Computed values

| Formula | Space group | Theory | Mean Bader effective charge Q$_{B}$ of Y [e] | Mean Bader effective charge Q$_{B}$ of Pt [e] | Mean Bader effective charge Q$_{B}$ of Ga [e] | Mean Bader effective charge Q$_{B}$ of Al [e] |
|---|---|---|---|---|---|---|
| tetragonal YPtGa$_{2}$Al$_{4}$ | P4/mmm | DFT-r2SCAN | 1.66 | -4.49 | -2.03 | 1.72 |